First-principles data

Q: What does r²SCAN on HSE06 geometries give for B on Mg's site next to Sc on Mg's site in MgO (space group Fm-3m) (charge +1, spin 1/2, about Cs symmetry, nucleus: O with 5 Mg at 1.97 to 2.05 Å, 2.77 Å from the atom with the most spin)?
A: The ¹⁷O NQCC is 1.52 MHz and the integrated spin magnetization in the atom's Voronoi volume is 0.040 electrons.

Task: estimate the r²SCAN on HSE06 geometries result for Mg on Hf's site next to Ta on Hf's site in HfZrO4 (space group Pc) (polar orthorhombic phase, Hf and Zr in alternate (001) planes, charge -2, spin 1/2, about C1 symmetry, nucleus: O with 1 Ta at 2.12 Å, 2 Zr at 2.15 to 2.23 Å and 1 Hf at 2.25 Å, 2.12 Å from the atom with the most spin).
Answer: ¹⁷O NQCC 0.88 MHz and integrated spin magnetization in the atom's Voronoi volume 0.038 electrons

Task: estimate the r²SCAN on HSE06 geometries result for yttrium at the hafnium position (YHf) in HfSiO4 (space group I41/amd) (charge 0, spin 1/2, about C1 symmetry, nucleus: O with 1 Si at 1.66 Å and 2 Hf at 2.20 to 2.28 Å, 2.31 Å from the atom with the most spin) (remark: the defect's images may have set the spin's place).
Answer: ¹⁷O NQCC 3.81 MHz and integrated spin magnetization in the atom's Voronoi volume 0.316 electrons

Task: estimate the r²SCAN on HSE06 geometries result for the strontium-carbon pair (SrHf–CO) in baddeleyite-type HfO2 (charge -1, spin 1/2, on the O site with 3 Hf at a mean 2.08 Å, about C1 symmetry, nucleus: O with 3 Hf at 2.06 to 2.09 Å, 2.75 Å from the atom with the most spin).
Answer: ¹⁷O NQCC 0.83 MHz and integrated spin magnetization in the atom's Voronoi volume 0.032 electrons